Computed values

1. hydrogen interstitial defect in amorphous In-W-Zn oxide of metal composition In:W:Zn = 3:1:2, N = 155 atoms, sample 6, E_F − E_CBM = 0, with respect to ½H2: HSE06 (relaxed in HSE06) (remark: a learned potential made the glass; not checked against measurements) ΔE_f(q = -1) at the lowest-energy site, with q = -1 limited to the hydride -0.32 eV
2. H at an interstitial site in amorphous In-Sn oxide (In:Sn = 5:1 at. ratio), N = 155 atoms, sample 2, E_F − E_CBM = 0, with respect to ½H2: HSE06 (relaxed in HSE06) (remark: a learned potential made the glass; not checked against measurements; corrected for the glass's own relaxation) lowest defect formation energy over all sites, charge state +1 -1.80 eV